| formula | space group | system | measured | functional | result |
|---|---|---|---|---|---|
| rock-salt lithium chloride | - | - | band gap 9.4 eV (NaCl structure) | TPSS | calculated smallest direct gap 6.722 eV |
| dicopper oxide (Cu2O) | Pn-3m, #224 | substitutional Mg impurity at the Cu site, dopant: Mg, 12.5% | - | DFT (PBE) | lattice constant a 4.366 Å; mean distance from the doped site to its 2 nearest neighbours 1.929 Å; change in volume per atom 4.000 % |
| zirconium nitride chloride (ZrNCl) | - | neutral vacancy on the Zr sublattice in a sheet, 24 atoms/cell | - | DFT (PBEsol) | largest spin moment on one atom 0.316 μB |
| CoNiB2 | P21/m | (100) surface, 7.4 Å film | - | PET-OMat-S (machine-learned potential) | surface energy 2.42 J/m² |